Computed values

Formula; Symmetry; Theory; Result
HgCd2SeS2; Cmc2_1, #36; an optimally tuned hybrid with spin-orbit coupling; calculated E_g 1.71 eV
MnPt12Sn3; P4/mmm; r2SCAN; V/N 16.0 Å3/atom